DFT results

crystal	symmetry	case	theory	remark	substitution energy E_sub [eV]
tetragonal AgBa2CoN	P4/mmm, No. 123	chlorine-on-nitrogen substitution (ClN), on 1 of 6 sublattice sites	MACE-MPA-0 (machine-learned potential)	-	-1.15
orthorhombic N4VW3	Pmm2, No. 25	bismuth-on-tungsten substitution (Bi_W) (site 1 of 3), on 1 of 12 sublattice sites	r²SCAN	-	5.10
orthorhombic GeSe	-	manganese-on-germanium substitution (MnGe), on 1 of 16 sublattice sites	r²SCAN	doubtful: it includes the strain energy of another functional's geometry	-0.71
WMo3Se8	P-6m2	Sb substituting for W, 1 in 4	rVV10	-	4.31
orthorhombic AgAlO2	Pna21, No. 33	sodium-on-silver substitution (NaAg), on 1 of 8 sublattice sites	r²SCAN+SOC	-	-2.86
Li2PbGeCl6	R3	Sb substituting for Ge, 1 in 4	DFT-LDA	doubtful: it includes the strain energy of another functional's geometry	1.64
tetragonal Au3BiMg2	P4/mmm, No. 123	arsenic-on-bismuth substitution (AsBi), on 1 of 4 sublattice sites	HSE	doubtful: it relaxed to a cell whose proportions differ from the given one's by over 8%	0.61
hexagonal Ga3LaRu2	P6/mmm, No. 191	silicon-on-gallium substitution (SiGa), on 1 of 18 sublattice sites	GGA-PBEsol	-	-0.37
trigonal Si2Ta	P3112, No. 151	vanadium-on-silicon substitution, on 1 of 18 sublattice sites	DFT-LDA	doubtful: it includes the strain energy of another functional's geometry	1.58
cubic O3SrTi	Pm-3m, No. 221	carbon-on-oxygen substitution (CO), on 1 of 24 sublattice sites	r²SCAN+rVV10	-	8.86
MgHg2Te3	Imm2	Zn substituting for Mg, 1 in 5	BEEF-vdW	doubtful: it includes the strain energy of another functional's geometry	0.86
orthorhombic Al5As5GaP	Pmm2, No. 25	germanium-on-phosphorus substitution (GeP), on 1 of 4 sublattice sites	HSE	-	2.31
TiIr2Ga	P4/mmm	Sn substituting for Ga, 1 in 8	GGA-PBEsol	-	1.07
tetragonal NTiW	I41md, No. 109	sulfur-on-nitrogen substitution (SN), on 1 of 10 sublattice sites	GGA-PBEsol	-	2.91
monoclinic C7MoTa6	C2/m, No. 12	hafnium-on-tantalum substitution (HfTa) (site 1 of 3), on 1 of 18 sublattice sites	PET-OMat-S (machine-learned potential)	-	-0.98
monoclinic Mo5Si3	C2/c, No. 15	magnesium-on-molybdenum substitution (MgMo) (15-fold site), on 1 of 20 sublattice sites	GGA-PBEsol	-	1.07
orthorhombic Ir2Pt	Cmcm, No. 63	nickel-on-platinum substitution (NiPt), on 1 of 12 sublattice sites	r²SCAN+rVV10	doubtful: it includes the strain energy of another functional's geometry	-0.08
alpha-O2Pb	Pbcn, No. 60	antimony-on-lead substitution (SbPb), on 1 of 8 sublattice sites	r²SCAN+rVV10	-	-2.62
orthorhombic Ag4As3SbSr2	C222, No. 21	germanium-on-arsenic substitution (GeAs) (8-fold site), on 1 of 9 sublattice sites	GGA-PBEsol	-	0.17
orthorhombic Al3GaPt4Sr2	C222, No. 21	potassium-on-strontium substitution (KSr), on 1 of 6 sublattice sites	r²SCAN	-	1.90
AlCNb2 MAX phase	-	lithium-on-aluminum substitution (LiAl), on 1 of 8 sublattice sites	PET-OMat-S (machine-learned potential)	-	1.48
cubic Laves phase Co2Ti	-	rhodium-on-titanium substitution (RhTi), on 1 of 8 sublattice sites	SOGGA	-	0.43
monoclinic As2Se3	C2/m, No. 12	rhenium-on-arsenic substitution (ReAs) (6-fold site), on 1 of 12 sublattice sites	MS2	doubtful: it includes the strain energy of another functional's geometry	1.04
triclinic In2Te5	P1, No. 1	manganese-on-indium substitution (MnIn) (site 2 of 2), on 1 of 8 sublattice sites	HSE06+D3(BJ)	doubtful: it includes the strain energy of another functional's geometry	0.04